First-principles data

According to r²SCAN+rVV10, a surface Ru atom (bonded to 9 Ru, and to 2 C of the adsorbate; 0.1 Å above the adsorbate-free surface's top heavy atom; one of 2 alike) beside intact adsorbed RuCp2 on bare Ru(0001) slab (surface coverage 0.99 nm⁻²) (remark: partly dissociated, with a bond stretched by over 18%) has a shortest Ru–Ru bond length of 2.62 Å, a longest Ru-Ru bond distance of 2.74 Å, a d_min(Ru_surf–C_ads) of 2.20 Å and a longest Ru–C(ads) bond length of 2.24 Å.